First-principles data

- Ni₆ZnCdO₁₄ (R3): GAM formation energy referenced to the R3̄ phases of Ni₃ZnO₇ and Ni₃CdO₇ 10.88 meV atom⁻¹